Simulation summary

Ta6FeAl2 [P-62m] was studied in LDA, where its calculated energy band gap equals 0.00 eV.
Within HSE12s, the (10-10) surface of La6In2Al [P-62m] (14.6 Å film) is found to have a calculated energy band gap of 0.00 eV.
The (010) surface of CdGePAs [Cc] (d_slab = 8.2 Å) was studied in HSEsol, where its calculated energy band gap equals 1.33 eV.
The (11-20) surface of BaPdAgZn [R3m] (d_slab = 11.2 Å) was studied in HSE06, where its calculated energy band gap equals 0.00 eV.
The (001) surface of BaMgO2 [Pnma] (d_slab = 12.0 Å) was studied in HSE06, where its calculated energy band gap equals 4.25 eV.
BeTlBr3 [C2/m] was studied in HISS+SOC, where its calculated energy band gap equals 4.57 eV.
Within HSE06, the (11-20) surface of GaAl3PSb3 [R3m] (d_slab = 4.2 Å) is found to have a calculated energy band gap of 2.20 eV.
Within r²SCAN+SOC, Sc4ZrRu5 [P4/mmm] is found to have a calculated energy band gap of 0.00 eV.
A two-dimensional crystal of Bi3Sb3S2Te7 [P1] (1 layer thick) was studied in HSE06+D3, where its calculated energy band gap equals 1.40 eV.
The (010) surface of Cs2Cd2SnTe4 [C2/m] (d_slab = 4.6 Å) was studied in r2SCAN, where its calculated energy band gap equals 1.70 eV.
Within PBEsol, TaVO5 [P4/n] is found to have a calculated energy band gap of 1.78 eV.
Within r²SCAN+D3(BJ), the (100) surface of PdAl3 [Pnma] (d_slab = 13.4 Å) is found to have a calculated energy band gap of 0.00 eV.
Ca4Ir2Rh2AlGa [C2] was studied in HSE06, where its calculated energy band gap equals 0.00 eV.
The (110) surface of Ba4CuZn [P4/mmm] (d_slab = 11.3 Å) was studied in HSE06, where its calculated energy band gap equals 0.00 eV.
Ca4Ru2CoIrSn8 [Cm] was studied in HSE06, where its calculated energy band gap equals 0.00 eV.
Within r2SCAN, a (001) slab of NbNi3 (t ≈ 14 Å, outermost Nb atoms replaced with Ta) is found to have a calculated energy band gap of 0.00 eV.